Zr2C (P-3m1), on the lattice of Ta2C | r2SCAN meta-GGA | bulk resistivity × MFP, basal plane: 10.31 10⁻¹⁶ Ω m² | out-of-plane (c-axis) ρλ product: 11.28 10⁻¹⁶ Ω m²
hexagonal InBiO₂ (P6₃/mmc), -3.6% biaxial strain in the (11-20) plane | BEEF-vdW | average DOS within approximately ±0.2 eV of the Fermi level: 0.153 states/eV per atom | average in-plane stress (tensile positive): -7.907 GPa
rhombohedral ordered Ga₀.₂In₀.₈As₀.₆Sb₀.₄ (R3m) | PET-OMat-S (machine-learned potential) | elastic tensor component C44: 20.25 GPa | Hill-averaged Poisson ratio: 0.278 | empirically estimated Vickers hardness: 3.461 GPa | longitudinal wave velocity of the polycrystalline aggregate: 3.738 km/s | polycrystalline shear wave velocity: 2.074 km/s | θ_D from elastic constants: 218.8 K
trigonal MgPd₃Ni₂ (P-3m1) | r²SCAN+rVV10 | theoretical band gap E_g: 0.00 eV